Q: What does HSE give for substitutional Si on the Ge site (Si(Ge)) in orthorhombic magnesium germanium nitride (1 of 8 replaced)?
A: The unit cell dimension a is 5.460 angstrom, the unit-cell edge length b is 6.577 angstrom, the c-axis length is 5.140 angstrom, the average distance from the impurity site to the 4 nearest atoms is 1.759 angstrom and the change in average atomic volume is -1.373 %.

Task: estimate the r²SCAN result for substitutional Si on the Ga site (Si(Ga)) (next to 8 Ga and 4 Hf) in Ga5HfMg2 (#12) (1 of 20 replaced).
Answer: unit cell dimension a 5.643 angstrom, unit-cell edge length b 5.639 angstrom, c-axis length 9.110 angstrom, average distance from the impurity site to the 12 nearest atoms 2.890 angstrom and change in average atomic volume -0.456 %

Q: What does GGA-PBEsol give for substitutional Pd on the Ni site (Pd(Ni)) (next to 12 Ni) in Al2Cu3Ni3 (#156) (16.7% Pd doping)?
A: The unit cell dimension a is 2.632 angstrom, the c-axis length is 16.12 angstrom, the average distance from the impurity site to the 12 nearest atoms is 2.623 angstrom and the change in average atomic volume is 2.560 %.

Q: What does GGA-PBEsol give for substitutional Sb on the Te site (Sb(Te)) in MnPd2Te4 (#141) (1 of 16 replaced)?
A: The unit cell dimension a is 7.834 angstrom, the c-axis length is 11.05 angstrom, the average distance from the impurity site to the 4 nearest atoms is 2.651 angstrom and the change in average atomic volume is -0.058 %.

Measurements on ErCoGa5 (P4/mmm) find a = 4.181, c = 6.756 Å (HoCoGa5 type).
Q: What does GGA-PBEsol give for ErCoGa5 (P4/mmm)?
A: The unit cell dimension a is 4.135 angstrom and the c-axis length is 6.688 angstrom.

Task: estimate the GGA-PBEsol result for substitutional Re on the Mg site (Re(Mg)) in spinel VMg2O4 (1 of 8 replaced) (remark: doubtful).
Answer: unit cell dimension a 8.356 angstrom, average distance from the impurity site to the 6 nearest atoms 2.050 angstrom and change in average atomic volume 1.022 %

Q: What does r²SCAN give for substitutional F on the O site (F(O)) in CoB2SnO6 (#148) (1 of 18 replaced)?
A: The unit cell dimension a is 4.761 angstrom, the c-axis length is 15.07 angstrom, the average distance from the dopant site to its nearest neighbor is 1.429 angstrom and the change in average atomic volume is 2.341 %.

Task: estimate the r²SCAN result for LiTiP2O7 (P21).
Answer: unit cell dimension a 4.912 angstrom, unit-cell edge length b 8.208 angstrom and c-axis length 7.003 angstrom

Q: What does GGA-PBEsol give for NiCo4RhIr2 (#123)?
A: The unit cell dimension a is 3.638 angstrom and the c-axis length is 7.036 angstrom.

Q: What does r²SCAN give for substitutional Se on the S site (Se(S)) (next to 4 Ag and 2 Y) in AgYCaS3 (#12) (1 of 18 replaced)?
A: The unit cell dimension a is 17.29 angstrom, the unit-cell edge length b is 3.885 angstrom, the c-axis length is 8.194 angstrom, the average distance from the impurity site to the 6 nearest atoms is 2.738 angstrom and the change in average atomic volume is 0.792 %.

Q: What does r2SCAN+D3(BJ) give for Y2SSe2 (#160)?
A: The unit cell dimension a is 4.090 angstrom, the c-axis length is 28.25 angstrom, the density ρ is 4.476 g/cm³, the average nearest-neighbor distance is 2.747 angstrom and the average nearest-neighbor distance around Se (CN = 3) is 2.873 angstrom.

Experimentally, CoS2 (Pa-3) has a = 5.535 Å.
Task: estimate the r²SCAN result for CoS2 (cobalt disulfide) (#205).
Answer: unit cell dimension a 5.523 angstrom